Simulation summary

* intermetallic MgIn₈Bi₆ (#148): DFT-r2SCAN a-axis lattice constant 8.617 Å, c-axis lattice parameter 22.59 Å
* Al₂BiP (#122), substitutional Si on the P site, 1 out of 8: DFT-r2SCAN a-axis lattice constant 5.904 Å, c-axis lattice parameter 11.84 Å, mean dopant-site bond length (CN = 4) 2.457 Å, relative change in volume per atom 0.810 %
* intermetallic AgSnBi (#216), substitutional Hg on the Ag site, 1 out of 8: DFT-r2SCAN a-axis lattice constant 6.943 Å, mean dopant-site bond length (CN = 8) 3.081 Å, relative change in volume per atom 1.687 %
* Cd₂S₃SeZn₂ (#38), substitutional In on the Zn site, 1 out of 8: DFT-r2SCAN a-axis lattice constant 4.036 Å, b 8.106 Å, c-axis lattice parameter 11.61 Å, mean dopant-site bond length (CN = 4) 2.614 Å, relative change in volume per atom 2.701 %
* Ga₂AlSb₃ (gallium aluminum antimonide) (#36), substitutional P on the Sb site (next to 2 Al and 2 Ga), 1 out of 24: DFT-r2SCAN a-axis lattice constant 12.95 Å, b 7.458 Å, c-axis lattice parameter 7.108 Å, mean dopant-site bond length (CN = 4) 2.434 Å, relative change in volume per atom -1.456 %
* intermetallic YNiSn (#157): DFT-r2SCAN a-axis lattice constant 7.246 Å, c-axis lattice parameter 3.926 Å
* HfO₇Sc₂Si (#8), substitutional Se on the O site (site 3 of 5), 7.14% Se substitution: DFT-HSE06 a-axis lattice constant 7.291 Å, b 8.221 Å, c-axis lattice parameter 5.504 Å, mean separation between the doped site and its nearest neighbour (NN) 2.226 Å, relative change in volume per atom 7.199 %
* intermetallic Pd₆CuGa (#123): DFT-r2SCAN a-axis lattice constant 5.463 Å, c-axis lattice parameter 3.860 Å